Computed values

compound	space group	case	functional	remark	result
N₄Ta₂TiZr	Pmm2	neutral missing N atom (next to 3 Ta, 1 Ti and 2 Zr), 32-atom cell	MS-PBEl	-	density of states within about 0.4 eV of the Fermi level 0.364 states/eV per atom
BaSr2CaSe4	P2/m	neutral Ca-on-Ba antisite, 32-atom cell	DFT-r2SCAN	-	mean outward shift of the defect site's first shell of neighbours -0.144 Å; largest shift of a host atom 0.150 Å
Hf₂N₃V	P3̄m1	(101̄0) surface, 8.1 Å film	DFT-r2SCAN	doubtful	work function 3.67 eV
Al₃N₇Sc₄	Cm	-	vdW-DF-cx	-	computed widest gap near the Fermi level 0.534 eV; computed gap between filled and empty levels 0.534 eV